Computed values

compound, functional, shear modulus (Hill average) [GPa], Young's modulus (Hill average) [GPa], elastic constant C11 [GPa], elastic constant C12 [GPa], elastic constant C44 [GPa], Poisson's ratio (Hill average)
L12 VRh3, PET-OMAD-S (machine-learned potential), 161.6, 403.5, 422.4, 189.5, 201.3, 0.248